Task: estimate the TPSS result for Pt4SiGe3 (Pm) (remark: doubtful: it includes the strain energy of another functional's geometry).
Answer: ΔEf -0.5 eV/atom

Task: estimate the PBEsol result for MgMnTe2 (P3m1) (remark: not the ground state).
Answer: ΔEf -0.3 eV/atom